We ran WC on a neutral indium vacancy in InCuNi4 (F-43m) (24-atom cell, from the pure elements) (remark: not the ground state; doubtful: it includes the strain energy of another functional's geometry) and found that its formation energy is 2.91 eV. We ran r2SCAN on a neutral copper vacancy in InCuSrSe3 (P21/m) (24-atom cell, from the pure elements) and found that its formation energy is 0.48 eV. We ran HSE06 on neutral interstitial titanium in TiSi7C8 (Cm) (64-atom cell, from the pure elements) and found that its formation energy is 4.74 eV. We ran PBEsol on a neutral palladium vacancy (site 1 of 2) in Pd3Pt2Ba8 (C2/m) (26-atom cell, from the pure elements) and found that its formation energy is 0.36 eV. We ran rVV10 on a neutral rhenium-on-selenium antisite defect (site 2 of 4) in ReMoNb2Se8 (Pmm2) (24-atom cell, from the pure elements) and found that its formation energy is 4.10 eV. When a neutral oxygen interstitial defect in In2CaSr2As4 (P-1) (36-atom cell, from the pure elements) is calculated with PBEsol, the formation energy is -2.14 eV. We ran SevenNet-0 (machine-learned potential) on a neutral carbon vacancy in Zr3C2Si (P63/mmc) (36-atom cell, from the pure elements) and found that its formation energy is 1.58 eV. We ran r2SCAN+D3(BJ) on a neutral selenium-on-tungsten antisite defect (next to 3 S and 3 Se) in ordered WS0.5SeTe0.5 (P3m1) (24-atom cell, from the pure elements) and found that its formation energy is 5.05 eV.